Calculations on CF2 on H-precovered Ru(0001) at one monolayer, H in fcc hollows (not dissociated, surface concentration 0.99E14 cm-2) with r²SCAN+rVV10 (remark: at best metastable, as a reacted form is lower in r2SCAN+rVV10; a bond of the surface opens) yield a shortest C(adsorbate)-Ru(surface) bond length of 2.04 Å and a largest Δr(C–F) upon adsorption of 0.066 Å.